HISS gives Mg4MnNi7 in Cmm2, no. 35 (near configuration) a density of states within about 0.4 eV of the Fermi level of 0.300 states/eV per atom and a largest spin moment on one atom of 4.000 μB.
PBEsol gives Li2IrI6 in P-31m, no. 162 a density of states within about 0.4 eV of the Fermi level of 0.746 states/eV per atom.
rVV10 predicts that the neutral point defect V_Sn (next to 3 S and 3 Se) in TiSnSSe3 in P3m1, no. 156 (calculated in a cell of 36 atoms) has a density of states within about 0.4 eV of the Fermi level of 0.293 states/eV per atom.
r²SCAN predicts that a neutral Te interstitial in HfPtPd2Te8 in P3m1 (36-atom cell) has a density of states within about 0.4 eV of the Fermi level of 0.382 states/eV per atom.
r²SCAN predicts that the neutral point defect V_Se (site 5 of 6) in PdZrMoSe6 in Cm, no. 8 (calculated in a cell of 27 atoms) has a density of states within about 0.4 eV of the Fermi level of 0.320 states/eV per atom.
r2SCAN+rVV10 predicts that the neutral point defect Y_Zn in Y4ZnN3 in P63/mmc, no. 194 (calculated in a cell of 48 atoms) has a density of states within about 0.4 eV of the Fermi level of 0.417 states/eV per atom.
BLYP predicts that Ti3Ir in Immm has a density of states within about 0.4 eV of the Fermi level of 1.057 states/eV per atom.
r²SCAN gives Al substituting for W in W in Im-3m (1 in 32) a density of states within about 0.4 eV of the Fermi level of 0.383 states/eV per atom.
r2SCAN+rVV10 gives Hf3Rh2PdGaAl2 in Cm a density of states within about 0.4 eV of the Fermi level of 0.429 states/eV per atom.
MS-PBEl gives the neutral point defect V_Al (next to 6 Al and 6 Cu) in Ag2Cu2Al3 in R3m, no. 160 (calculated in a cell of 28 atoms) a density of states within about 0.4 eV of the Fermi level of 0.304 states/eV per atom.
PBEsol predicts that the neutral point defect V_Ru in SrRuZnP in P4/nmm, no. 129 (calculated in a cell of 32 atoms) has a density of states within about 0.4 eV of the Fermi level of 0.458 states/eV per atom.
vdW-DF3-opt1 gives the point defect Hf_Zr in ZrPdTe4 in P-3m1, no. 164 (1 out of 4) a density of states within about 0.4 eV of the Fermi level of 0.449 states/eV per atom.
r²SCAN gives the point defect Tl_Al in FePd6Al in P4/mmm, no. 123 (1 out of 4) a density of states within about 0.4 eV of the Fermi level of 0.687 states/eV per atom, a spin polarisation near the Fermi level of -18.33 %, a net spin moment of the cell of 18.43 μB and a largest spin moment on one atom of 3.592 μB.
r²SCAN gives Co substituting for Al in Ta2AlC MAX phase in P63/mmc (1 in 8) a density of states within about 0.4 eV of the Fermi level of 0.352 states/eV per atom, a spin polarisation near the Fermi level of -9.62 %, a net spin moment of the cell of 2.225 μB and a largest spin moment on one atom of 2.008 μB.
r2SCAN+D3(BJ) gives Pt2Se3S in P-3m1, no. 164 a density of states within about 0.4 eV of the Fermi level of 0.147 states/eV per atom and an energy of mixing from PtSe2 and PtS2 in the P-3m1 structure of 4.391 meV/atom.
mBEEF predicts that WMo2CrC4 in Pmm2, no. 25 has a density of states within about 0.4 eV of the Fermi level of 0.240 states/eV per atom.